First-principles data

oxygen vacancy with incorporated nitrogen near the interface between amorphous Al2O3 and the amorphous InGa3Zn2O8 beneath it, within non-crystalline Al2O3, 0.4 Å from interface no. 2 by HSE06 (remark: one site in one model) => net spin magnetic moment in charge state +1 0.00 μ_B, nearest-neighbor distance of the N atom, to O, charge state +1 1.49 Å, intrinsic atomic orbital (IAO) partial charge of N in charge state +1 -0.65 e
V_Ga + H near the interface of an amorphous Al2O3 film on amorphous InGaZnO4, within non-crystalline InGaZnO4, 2.2 Å from interface no. 1 by HSE06 (remark: one site in one model; the passivant doesn't stay bonded at the defect; its depth differs with its charge) => net spin magnetic moment in charge state +2 2 μ_B, nearest-neighbor distance of the H atom, to O, charge state +2 0.961 Å, intrinsic atomic orbital (IAO) partial charge of H in charge state +2 0.39 e, peak single-atom spin from Hirshfeld population analysis, on O, in the +2 charge state 0.96 μ_B
an adatom of Sn on free-standing monolayer 2H-MoS2 by HSE06 (remark: such sites, shapes and spins missed their lab check) => spin magnetic moment per supercell, charge state +2 0.0 μ_B, separation between the Sn atom and its closest neighbour, S, for q = +2 2.64 Å, elevation of the tin atom above the sheet's outer plane of atoms with charge +2 1.85 Å, Bader partial charge on the Sn atom, cell charge +2 1.25 e, spin magnetic moment per supercell, charge state +1 1 μ_B, separation between the Sn atom and its closest neighbour, S, for q = +1 2.69 Å
individual Ne atom on a suspended single-layer h-BN membrane with an isolated nitrogen monovacancy, the relaxed defect's two sides differ, and one is called the upper, in its physisorption well on the upper side by RPBE-D3(0) on r2SCAN+rVV10 geometries => total spin magnetic moment 1 μ_B
Au_Se in free-standing monolayer 2H-MoSe2 by HSE06 (remark: such sites, shapes and spins missed their lab check) => spin magnetic moment per supercell, charge state -1 2 μ_B, separation between the Au atom and its closest neighbour, Mo, for q = -1 2.75 Å, Bader partial charge on the Au atom, cell charge -1 -0.31 e
O vacancy near the Si(001)/SiO2 boundary (model no. 2), 0.2 Å from interface 1 in a-SiO2, coordinated by 2 Si by HSE06 (remark: one site in one model) => net spin magnetic moment in charge state +2 0.00 μ_B, shortest Si-Si distance across the vacancy in charge state +2 4.95 Å
unsaturated bond on a C atom bonded to three Si atoms, close to the interface of SiO2 on 4H-SiC(1-100), 1.4 Å into the 4H-SiC from interface 2 by HSE06 (remark: one site in one model) => net spin magnetic moment in charge state -1 0.00 μ_B, nearest-neighbor distance of the C atom, to Si, charge state -1 1.793 Å, intrinsic atomic orbital (IAO) partial charge of C in charge state -1 -1.20 e
O vacancy with added 2 H near the interface of amorphous Al2O3 on β-Ga2O3(-201), 1.1 Å into the β-Ga2O3 from interface 1 by HSE06 (remark: one site in one model; the passivant doesn't stay bonded at the defect) => net spin magnetic moment in charge state +3 1 μ_B, peak single-atom spin from Hirshfeld population analysis, on Ga, in the +3 charge state 0.44 μ_B
V_O near the a-HfO2/a-Al2O3 interface, at a depth of 0.5 Å in amorphous HfO2 from interface 2, with 1 Al and 3 Hf nearest neighbors by HSE06 (remark: one site in one model) => net spin magnetic moment in charge state +1 1 μ_B, shortest Al–Hf separation across the vacancy, charge state +1 3.06 Å, peak single-atom spin from Hirshfeld population analysis, on Hf, in the +1 charge state 0.31 μ_B
N vacancy near the interface of Si3N4 deposited on the polar faces of GaN, amorphous Si3N4 on GaN(0001) (Ga face), interface no. 1, 5.1 Å from the interface into the Si3N4, site with 3 Si nearest neighbours by HSE06 (remark: one site in one model) => net spin magnetic moment in charge state +1 0.00 μ_B, shortest Si-Si distance across the vacancy in charge state +1 2.26 Å
O vacancy with added 2 H near the interface of orthorhombic Hf0.5Zr0.5O2(100) on amorphous SiO2, 0.7 Å from interface 1, on the orthorhombic Hf0.5Zr0.5O2 side by HSE06 (remark: one site in one model) => net spin magnetic moment in charge state +2 0.00 μ_B
O vacancy with added 2 H near the interface of HfO2/SiO2 on Si0.75Ge0.25(001) strained to Si, 0.1 Å deep in amorphous SiO2, taking interface 1, its contact with the top (001) face of Si0.75Ge0.25, as the origin by HSE06 (remark: one site in one model) => net spin magnetic moment in charge state 0 0.00 μ_B
defect complex of an O vacancy and 2 N substituted for 2 adjoining O in the vicinity of the a-SiO2–a-InGaZnO4 interface (structural model 2), within non-crystalline SiO2, 0.4 Å from interface no. 1 by HSE06 (remark: one site in one model) => net spin magnetic moment in charge state -2 0.00 μ_B
Si-centred dangling bond with mixed Si₂Ge back-bonding near SiO2 on Si-strained Si0.5Ge0.5(001), at a depth of 0.8 Å in the Si0.5Ge0.5 from interface 2 by HSE06 (remark: one site in one model) => net spin magnetic moment in charge state 0 1 μ_B, shortest bond distance from the Si atom, to a neighboring Si, charge state 0 2.35 Å, intrinsic atomic orbital (IAO) partial charge of Si in charge state 0 0.01 e, peak single-atom spin from Hirshfeld population analysis, on Si, in the 0 charge state 0.57 μ_B
one Br atom on free-standing monolayer h-BN with a four-atom hole (one N and its three neighbours) whose 6 rim atoms are replaced by O, at its landing spot on the sheet by RPBE-D3(0) on r2SCAN+rVV10 geometries => total spin magnetic moment 1 μ_B
interstitial H near the interface of SiO2 on Si0.75Ge0.25(001) strained to Si, 0.4 Å from interface 1 in a-SiO2, bonded to 1 Si for q = +1 and to 1 Si for q = -1 by HSE06 (remark: one site in one model) => net spin magnetic moment in charge state +1 0.00 μ_B, nearest-neighbor distance of the H atom, to Si, charge state +1 1.465 Å, intrinsic atomic orbital (IAO) partial charge of H in charge state +1 -0.10 e
oxygen vacancy with incorporated nitrogen near the interface between amorphous Al2O3 and the amorphous In3GaZn2O8 beneath it, within non-crystalline In3GaZn2O8, 0.4 Å from interface no. 1 by HSE06 (remark: one site in one model) => net spin magnetic moment in charge state 0 1 μ_B, nearest-neighbor distance of the N atom, to Ga, charge state 0 1.911 Å, intrinsic atomic orbital (IAO) partial charge of N in charge state 0 -0.87 e, peak single-atom spin from Hirshfeld population analysis, on N, in the 0 charge state 0.79 μ_B
interstitial H near the interface of GeO2 on Ge(001), 1.7 Å into the amorphous GeO2 from interface 1, bonded to 1 O at charge +1, bonded to 1 H at charge -1 by HSE06 (remark: one site in one model; its rebonding leaves an atom further out short of a bond; the defect moves or rebonds away from this site; its depth differs with its charge) => net spin magnetic moment in charge state -1 0.00 μ_B, shortest bond distance from the H atom, to a neighboring H, charge state -1 0.744 Å, intrinsic atomic orbital (IAO) partial charge of H in charge state -1 -0.02 e
O interstitial near the o-HfO2(100)/a-SiO2 interface, 6.2 Å from interface 2 in a-SiO2, bonded to 2 Si for q = 0 and to 2 Si for q = -2 by HSE06 (remark: one site in one model; the defect moves or rebonds away from this site; its depth differs with its charge) => net spin magnetic moment in charge state -1 1 μ_B, nearest-neighbor distance of the O atom, to Si, charge state -1 1.593 Å, intrinsic atomic orbital (IAO) partial charge of O in charge state -1 -0.91 e, peak single-atom spin from Hirshfeld population analysis, on O, in the -1 charge state 0.81 μ_B
interstitial H near the interface of HfO2 on Si(001), 7.9 Å into the Si from interface 2, the lower (001) face of Si against HfO2, bonded to 2 Si at charge +1, bonded to 1 Si at charge -1 by HSE06 (remark: one site in one model) => net spin magnetic moment in charge state -1 0.00 μ_B, nearest-neighbor distance of the H atom, to Si, charge state -1 1.681 Å, intrinsic atomic orbital (IAO) partial charge of H in charge state -1 -0.24 e
one He atom on free-standing monolayer 1H-MoS2 with two S vacancies, one in each face and as close as they can be, in its physisorption well by r2SCAN+rVV10 => total spin magnetic moment 0.00 μ_B
regular Si-Si bond with added H near the interface of Si4O5N2 on Si(001), z = 1.0 Å into Si, with z = 0 at interface 1 by HSE06 (remark: one site in one model; the passivant doesn't stay bonded at the defect) => net spin magnetic moment in charge state +1 0.00 μ_B, nearest-neighbor distance of the H atom, to N, charge state +1 1.034 Å, intrinsic atomic orbital (IAO) partial charge of H in charge state +1 0.33 e
an O vacancy with added NH near the interface of amorphous HfO2 on amorphous In2O3, 1.3 Å into the amorphous In2O3 from interface 1 by HSE06 (remark: one site in one model; its depth differs with its charge) => net spin magnetic moment in charge state +2 0.00 μ_B
Os_Mo in free-standing monolayer 2H-MoTe2 by HSE06 (remark: may be a broken-symmetry spin state; such sites, shapes and spins missed their lab check) => spin magnetic moment per supercell, charge state 0 0.0 μ_B, spin magnetic moment per supercell, charge state -1 1 μ_B
oxygen vacancy with incorporated hydrogen near the interface between amorphous HfO2 and the amorphous In3GaZn2O8 beneath it, within non-crystalline HfO2, 0.1 Å from interface no. 1 by HSE06 (remark: one site in one model; the passivant doesn't stay bonded at the defect) => net spin magnetic moment in charge state +1 0.00 μ_B, nearest-neighbor distance of the H atom, to O, charge state +1 0.964 Å, intrinsic atomic orbital (IAO) partial charge of H in charge state +1 0.35 e
In-substitutional Sb in freestanding ML InSe by HSE06 (remark: such sites, shapes and spins missed their lab check) => spin magnetic moment per supercell, charge state -2 0.0 μ_B, separation between the Sb atom and its closest neighbour, Se, for q = -2 2.63 Å, Bader partial charge on the Sb atom, cell charge -2 -0.02 e
one B atom on free-standing monolayer h-BN with a divacancy, permeation TS by r2SCAN+rVV10 (remark: changing places with one of the sheet's atoms may be far easier) => total spin magnetic moment 1 μ_B
individual Se atom on a suspended single-layer h-BN membrane with an isolated boron monovacancy, permeation TS by HSE06-D3(BJ) on r2SCAN+rVV10 geometries => total spin magnetic moment 1 μ_B, calculated E_gap(Γ) for a sheet supercell of 71 atoms 1.75 eV
V_O + N near the interface of a-Al2O3 on bixbyite In2O3(001), within non-crystalline Al2O3, 5.2 Å from interface no. 1 by HSE06 (remark: one site in one model) => net spin magnetic moment in charge state -1 0.00 μ_B, nearest-neighbor distance of the N atom, to Al, charge state -1 1.781 Å, intrinsic atomic orbital (IAO) partial charge of N in charge state -1 -1.17 e
O-substitutional C in freestanding ML SnO by HSE06 (remark: such sites, shapes and spins missed their lab check) => spin magnetic moment per supercell, charge state 0 0.0 μ_B, separation between the C atom and its closest neighbour, Sn, for q = 0 2.20 Å, Bader partial charge on the C atom, cell charge 0 -1.40 e, spin magnetic moment per supercell, charge state -1 1 μ_B, separation between the C atom and its closest neighbour, Sn, for q = -1 2.20 Å, Bader partial charge on the C atom, cell charge -1 -1.52 e
C on Se's site in free-standing monolayer WSe2 (2H) under 2% biaxial compression by HSE06 (remark: such sites, shapes and spins missed their lab check) => spin magnetic moment per supercell, charge state 0 0.0 μ_B, separation between the C atom and its closest neighbour, W, for q = 0 2.01 Å, Bader partial charge on the C atom, cell charge 0 -1.06 e, spin magnetic moment per supercell, charge state -1 1 μ_B, separation between the C atom and its closest neighbour, W, for q = -1 2.03 Å, Bader partial charge on the C atom, cell charge -1 -1.12 e
Si on Mo's site in free-standing monolayer MoSi2N4 by HSE06 (remark: the spin is unsure; may be a broken-symmetry spin state; such sites, shapes and spins missed their lab check) => spin magnetic moment per supercell, charge state +1 1 μ_B, spin magnetic moment per supercell, charge state 0 0.0 μ_B